Calculations on a (111)-oriented surface of Ba<sub>2</sub>Sn intermetallic in Fm-3m, cubic with r²SCAN+rVV10 yield an ionization energy of 2.23 eV.